Calculated properties

Cu₃AuI₄ (P4̄3m); PBEsol; electron effective mass 0.10 m_e
Na2Mg2SbBi (P4mm); vdW-DF; electron effective mass 0.07 m_e
Na₂LaO₆I (R3̄); r²SCAN+rVV10; electron effective mass 0.81 m_e
HgSiF₆ (R3̄); PBEsol; electron effective mass 0.66 m_e
Ba₂CaB₂Se₅S (P1); r2SCAN (remark: doubtful); electron effective mass 0.92 m_e
ScSeF (C2/m); HSE06+D3(BJ); electron effective mass 0.76 m_e
Rb₂NaTeH (P4/mmm); mTASK; electron effective mass 0.48 m_e
CaMgSe2 (P4/mmm); PBEsol; electron effective mass 0.28 m_e
Cd₃ZnS₂Te₂ (P3m1); LAK; electron effective mass 0.16 m_e
Ga₄CO₄ (Cmc2₁); vdW-DF2; electron effective mass 0.23 m_e
InAl₃P₂SbAs (Cm); mBJ; electron effective mass 0.26 m_e
Cu2HgSiS4 (I-42m); PBEsol; electron effective mass 0.13 m_e